First-principles data

Formula  Case  Theory  Remark  ΔΦ [eV]
bare Rh(111) surface  ordered monolayer of the phosphonic acid C18H39O3P (R-PO(OH)2 → RPO3* + H2, R = octadecyl), molecular coverage 4.6 nm⁻², 2 per periodic cell  r2SCAN+rVV10 on rev-vdW-DF2 geometries  this kind of calculation missed its lab check; such changes were mostly too negative  -0.92
unpassivated θ-TaN(0001), Ta-terminated  ordered monolayer of the amine C10H6F17N (R-NH2 → RNH2*, R = 1H,1H,2H,2H-perfluorodecyl), molecular coverage 2.69 nm⁻², 1 per periodic cell  BEEF-vdW on rev-vdW-DF2 geometries  this kind of calculation missed its lab check; such changes were mostly too negative  -1.21